Calculated properties

formula, case, theory, remark, result
three-N-backbonded Si dangling bond plus SH near the interface between Si3N4 and the polar faces of GaN, "5.1 Å into the amorphous Si3N4 from interface 2, the N face, (000-1), of GaN against Si3N4", DFT (r2SCAN), one site in one model; a metastable level in HSE06; a lower structure may be missing; the defect moves or rebonds away from this site; the carrier is trapped on other atoms nearby; the same calculation in HSE06 missed its lab check, (+1/0) charge transition level above the VBM of GaN 0.59 eV
O vacancy with 2 H atoms added near the interface between Al2O3 and GaN(0001), "2.7 Å into the amorphous Al2O3 from interface 1, the Ga face, (0001), of GaN against Al2O3", DFT (r2SCAN), one site in one model; a metastable level in HSE06; the passivant doesn't stay bonded at the defect; includes a wider rearrangement of the stack; the defect moves or rebonds away from this site; the same calculation in HSE06 missed its lab check, (+4/+3) charge transition level above the VBM of GaN 1.87 eV
interstitial hydrogen close to the interface between HfO2 and GaN(0001), "1.1 Å into the amorphous HfO2 from interface 1, the Ga face, (0001), of GaN against HfO2, bonded to 1 O at charge +1, bonded to 1 Ga + 1 Hf at charge -1", hybrid DFT (HSE06), "one site in one model; one charge is only metastable; the H stays a proton, with its electrons on the stack's own atoms; this method missed its lab check", (+1/0) charge transition level above the VBM of GaN 5.36 eV; depth of the (+1/0) level below the GaN conduction band minimum -2.15 eV; Fermi level above the amorphous HfO2 VBM at which charge states +1 and 0 have equal formation energy 6.36 eV; energy from the +1/0 transition level up to the amorphous HfO2 CBM -0.80 eV
Ga vacancy near the interface of coherently strained Al0.5Ga0.5N on GaN(0001), "4.2 Å into the GaN from interface 2, the N face, (000-1), of GaN against Al0.5Ga0.5N, at a site bonded to 4 N", HISS, one site in one model; the defect moves or rebonds away from this site; the same calculation in HSE06 missed its lab check, (+4/+3) charge transition level above the VBM of GaN 0.53 eV; (+3/0) charge transition level above the VBM of GaN 0.99 eV